Computed values

* LaSeF(101̄4)/BaHCl(101), lattice match 4: r²SCAN+rVV10 interface separation energy 0.731 J m⁻², minimum interfacial distance 2.46 Å, interfacial dipole -0.165 eV
* Cu(111)/MgBr₂(0001): r²SCAN+rVV10 (remark: this method failed a lab check: work of separation) interface separation energy 0.308 J m⁻²
* P42/mnm SnO2(110) on P-4m2 InGaSb2(100) [zincblende (110)]: r²SCAN+rVV10 interface separation energy 0.935 J m⁻², minimum interfacial distance 1.93 Å, interfacial dipole 1.44 eV
* AgAlTe₂(101)/BaF₂(111), lattice match 2: r²SCAN+rVV10 interface separation energy 0.746 J m⁻², minimum interfacial distance 1.72 Å, interfacial dipole 1.29 eV